{"formula": "fcc argon", "xc": "HSE06+BSE", "binding energy E_b of the lowest-energy direct exciton [eV]": 2.511, "excitation energy of the lowest-lying bright excitonic state [eV]": 7.648, "n_BSE(589 nm)": 1.389, "experiment": "exciton binding energy 2.08 eV (solid, 20 K, n = 1 exciton, including central cell correction, vacuum ultraviolet reflectance), refractive index 1.29 (solid, 20 K)"}
{"formula": "TlScAg2S4", "sg": "I-4", "xc": "DFT-PBEsol", "hole effective mass (harmonic mean over directions) [m_0]": 1.808}